Mg2Mo3O8 (space group P63mc); r²SCAN; no: 2.545; n (E ∥ c): 1.917
LiNa3O7P2 (space group C222_1); r²SCAN; n (E ∥ a): 1.523; nb: 1.518; n (E ∥ c): 1.527
silicon monotelluride (space group Cm); r2SCAN and r2SCAN+rVV10; nb: 2.733; n for E ∥ (θ = 42° from z, φ = 0° from x): 3.321; n for E ∥ (θ = 48° from z, φ = 180° from x): 3.525
BiGaMg2O6 (space group R3); r²SCAN; no: 2.138; n (E ∥ c): 2.155
HgMgP4Si2 (space group I-4); r²SCAN; no: 3.148; n (E ∥ c): 3.072
pentacalcium trialuminate (space group Cmc2_1); r²SCAN; n (E ∥ a): 1.707; nb: 1.712; n (E ∥ c): 1.706
GeS2Se2Sr2 (space group Ama2); r2SCAN and r2SCAN+rVV10; n (E ∥ a): 2.309; nb: 2.195; n (E ∥ c): 2.309
Bi2O5Te (space group Aem2); r2SCAN and r2SCAN+rVV10; n (E ∥ a): 2.240; nb: 2.266; n (E ∥ c): 2.305; vs expt.: refractive index 2.35 (smirnite, at 589 nm, least principal value), refractive index 2.36 (smirnite, at 589 nm, middle principal value)
chalcopyrite AgAlS2 (space group I-42d); r²SCAN; no: 2.319; n (E ∥ c): 2.243; vs expt.: refractive index 2.3 (chalcopyrite)
Ag2In2S6Si (space group Cc); r²SCAN; nb: 2.374; n for E ∥ (θ = 63° from z, φ = 0° from x): 2.431; n for E ∥ (θ = 27° from z, φ = 180° from x): 2.448
AgCd2GaS4 (space group I-42m); r²SCAN; no: 2.420; n (E ∥ c): 2.386
BaP (space group P-62m); r2SCAN and r2SCAN+rVV10; no: 2.540; n (E ∥ c): 2.919
ordered inverse spinel zinc orthotitanate; r²SCAN; no: 2.202; n (E ∥ c): 2.211; vs expt.: Zn2TiO4 (Fd-3m): refractive index 2.17 (at 589 nm)
LBO (lithium triborate); r²SCAN; n (E ∥ a): 1.576; nb: 1.620; n (E ∥ c): 1.607; vs expt.: refractive index 1.6053 (single crystal, at 1079 nm, biaxial crystal)
AgAl3As2Te2 (space group P-4m2); r2SCAN and r2SCAN+rVV10; no: 2.805; n (E ∥ c): 2.877
LaY2ScSe6 (space group R3); r2SCAN and r2SCAN+rVV10; no: 2.608; n (E ∥ c): 2.603
Li2NbO6Ta (space group R3); r²SCAN; no: 2.197; n (E ∥ c): 2.175
SrBi2SnO6 (space group R3); r²SCAN; no: 2.277; n (E ∥ c): 2.206
Cu3TaTe2S2 (space group Cmm2); r²SCAN; n (E ∥ a): 2.802; nb: 2.633; n (E ∥ c): 2.618
huntite-type YGa3(BO3)4 (space group R32); r²SCAN; no: 1.851; n (E ∥ c): 1.769
Ba4As2O (space group I4mm); r²SCAN; no: 2.783; n (E ∥ c): 2.728
CdCu2S2SiTe2 (space group C2); r²SCAN; n for E ∥ (θ = 50° from z, φ = 180° from x): 2.893; nb: 2.958; n for E ∥ (θ = 40° from z, φ = 0° from x): 3.018
RbPbPS4 (space group P212121); r²SCAN; n (E ∥ a): 2.347; nb: 2.271; n (E ∥ c): 2.010
AuInSe2 (space group I-42m); r2SCAN and r2SCAN+rVV10; no: 2.683; n (E ∥ c): 2.526